{"formula": "W self-diffusion along the Σ3 (112)[1-10] symmetric tilt grain boundary in bcc W", "xc": "GGA-PBEsol", "remark": "the same calculation in r2SCAN missed its lab check", "VFE of W [eV]": 3.08, "energy of formation of a W self-interstitial [eV]": 7.46}